DFT results

Zr₃SiO (Cmcm)
functional: DFT (r2SCAN)
net magnetization: 0.00 Bohr magnetons per atom

FePd₆Au intermetallic (Fm-3m)
functional: DFT (r2SCAN)
net magnetization: 0.67 Bohr magnetons per atom

molybdenum ruthenium boride (Mo₂RuB₂) (P4/mnc)
functional: DFT (r2SCAN)
net magnetization: 0.00 Bohr magnetons per atom

ZrNiSn (P63mc)
functional: DFT (r2SCAN)
net magnetization: 0.00 Bohr magnetons per atom